DFT results

titanium aluminum oxide (Ti₂AlO₄) in Fd-3m, at 9 gigapascals by DFT (PBEsol) → lattice constant a 8.168 Å, density 4.552 g/cm³, mean distance to the nearest neighbour 1.832 Å, shortest distance from Al to its first shell of neighbours 1.742 Å, longest distance from Al to its first shell of neighbours 1.742 Å, change in volume -3.644 %
lithium rhodium nickel carbide (Li₅Rh₆Ni₂C₄) in Cmmm by DFT (PBE) → lattice constant a 7.976 Å, lattice constant b 16.69 Å, lattice constant c 2.807 Å